Calculated properties

polar orthorhombic (Pca21) HfO2 with Si on 6.25% of the cation sites, clamped to the polar phase's (001) plane at +1% biaxial strain, in its own lowest orientation, one quasi-random Hf30Si2O64 cell
functional: HSE06 on r²SCAN+rVV10 geometries
remark: not checked against measurements; the polar phase is strongly distorted
highest filled level relative to the polar Pca21 film's (aligned at the anions): -0.05 eV
lowest empty level relative to the polar Pca21 film's (aligned at the anions): -0.02 eV

reaction N2* → 2 N* on N-terminated ε-TaN(10-11)
functional: optB88-vdW//rev-vdW-DF2
remark: not checked against measurements
reaction energy (each species adsorbed separately): -1.47 eV

indium gallium oxide (amorphous, 3 In per 1 Ga), hydroxyl's O at interstitial H (charge +1)
functional: LAK ΔSCF on r²SCAN geometries
remark: a learned potential made the glass; without the cell's charged background, about 0.2 eV higher per unit of positive charge; some sites aren't minima in HSE06; some sites include a lasting rearrangement of the glass
core-level O 1s binding-energy shift (relative to its element's mean in the defect-free film, mean over 16 sites): 1.71 eV
core-level O 1s binding-energy shift (relative to its element's mean in the defect-free film, lowest of 16 sites): 1.13 eV
core-level O 1s binding-energy shift (relative to its element's mean in the defect-free film, highest of 16 sites): 2.36 eV
core-level O 1s binding-energy shift (relative to its element's mean in the defect-free film, mean over the 4 sites where it's bonded to 2 In and 1 Ga): 1.73 eV
core-level O 1s binding-energy shift (relative to its element's mean in the defect-free film, mean over the 9 sites where it's bonded to 3 In): 1.64 eV

amorphous SiO2 surface with an OH density of 4.1 nm⁻², reaction O-H* + HfCl4 → O-HfCl3* + HCl at a full inhibitor layer of trimethoxy(phenyl)silane (bound by SiPh(OMe)3 + H* → SiC8H11O2* + CH4O; 2.1 per nm²), 1.45 nm² cell, gas at 10 Pa
functional: transition-state theory on ωB97M-V//r²SCAN+rVV10
remark: not checked against measurements; one patch of a glass that a learned potential made; the slab has a lower form; with estimated vibrations
Arrhenius activation energy of the reaction from the adsorbed state (250 °C): 0.85 eV
log10 of the rate constant of the reaction from the adsorbed state in s⁻¹ (250 °C): 4.9
log10 of the reverse rate constant in s⁻¹ (250 °C): 8.9
Arrhenius activation energy of desorption of the gaseous product (250 °C): 0.29 eV
log10 of the rate constant of desorption of the gaseous product in s⁻¹ (250 °C): 12.9
log10 of the reaction probability per collision (250 °C): 0.0

bare C54-phase TiSi2(001), reaction Hf(NMe2)4 → C8H23HfN4* + H* (by C-H scission; Hf(NMe2)4 = tetrakis(dimethylamido)hafnium) at a full inhibitor layer of butanal (bound by butanal → C4H7O* + H*; 3.8 per nm²), less one molecule per cell,, 1.57 nm² cell, gas at 10 Pa
functional: transition-state theory on r²SCAN+rVV10
remark: not checked against measurements; a product has no bond to the surface, and might desorb; assumes that the H is carried off; the inhibitors move aside, over an unknown barrier; the slab has a lower form; with estimated vibrations
log10 of the net rate per site in s⁻¹, ignoring competing reactions (150 °C): -10.7
log10 of the net rate per site in s⁻¹, ignoring competing reactions (250 °C): -10.0
log10 of the net rate per site in s⁻¹, ignoring competing reactions (350 °C): -9.5

amorphous In-Ga-Zn-O (In:Ga:Zn = 1:3:2), Ga atom (bonded to 4 O; 3.82 Å from the defect) at an O vacancy holding two H (charge +2; as one H on metal and a hydroxyl; the missing O was bonded to 1 In, 1 Ga and 2 Zn; nearest metals Ga at 1.7 Å, Zn at 2.1 Å, Zn at 2.3 Å, In at 2.8 Å and Ga at 3.5 Å)
functional: LAK on r²SCAN geometries
remark: such values missed their lab check; a learned potential made the glass
quadrupole coupling C_Q of ⁷¹Ga: 13.6 MHz

amorphous Si3N4 with 4.3 NH2 and 4.3 NH per nm², reaction Mo(CO)6 → Mo(CO)5* + CO at a full inhibitor layer of HCOOH (bound by HCOOH + NH2* → CHO2* + NH3; 4.3 per nm²), less one molecule per cell,, 1.16 nm² cell, gas at 10 Pa
functional: transition-state theory on optB88-vdW//r²SCAN+rVV10
remark: not checked against measurements; its edge-sharing tetrahedra may be unusually reactive; one patch of a glass that a learned potential made; the slab has a lower form; with estimated vibrations
log10 of the net rate per site in s⁻¹, ignoring competing reactions (150 °C): -6.9
log10 of the net rate per site in s⁻¹, ignoring competing reactions (250 °C): -5.5
log10 of the net rate per site in s⁻¹, ignoring competing reactions (350 °C): -4.6

a-InGaZnO4 at a low density of 4.75 g/cm³, O atom (neighbours Zn at 1.90 Å (which has 4 O), In at 2.07 Å (4 O), In at 2.08 Å (5 O); 2.93 Å from the defect) at interstitial H (charge -1; as H on metal; nearest metals In at 1.8 Å, Ga at 3.0 Å, Ga at 3.0 Å, In at 3.0 Å and Zn at 3.1 Å)
functional: HSE06 ΔSCF on r²SCAN geometries
remark: not checked against measurements; a learned potential made the glass; usually not the lowest form at this charge; without the cell's charged background, about 0.2 eV higher per unit of positive charge
core-level O 1s binding-energy shift (relative to its element's mean in the defect-free film): -0.61 eV